Computed values

compound; space group; case; functional; remark; calculated energy band gap [eV]
monoclinic ZrTiSSe₃; Pm; under uniaxial strain of +1.5% in the [001] direction, other dimensions fixed; HSE; -; 0.54
Li2BaSiO4; I-42m; on the lattice of Li2BaGeO4; DD-r2SCANH; -; 7.87
tetragonal PbSnCdSe₃; I4mm; -; HSE; -; 0.00
orthorhombic Co₂Pt; Cmcm; -3.6% strain applied along the [100] axis; HSE; -; 0.00
Pt2Si; P-62m; +4.5% shear strain between [1-100] and [11-20]; mBEEF; -; 0.00
tetragonal SnTe₃; P4/nmm; initial structure: P4/nmm; HSE; -; 0.00
W5Mn3; I4/mmm; on the lattice of Fe5Mn3; HSE12; doubtful: it relaxed to a cell whose proportions differ from the given one's by over 8%; 0.00
monoclinic ordered Ba₀.₅Ca₀.₅N₂; C2; +4.5% [001]/[010] shear strain; GGA-PBEsol; -; 0.00
BaSrNi2Rh4In8; P2/m; -; HSE; -; 0.00
orthorhombic NaIn₂Br₃; Immm; Imm2 ordered phase; GGA-PBEsol; -; 1.39
γ-MnS; P6₃mc; parallel spins; r²SCAN; -; 0.98
trigonal Pu₂O₂S; P3̄m1; -; HSE; -; 0.25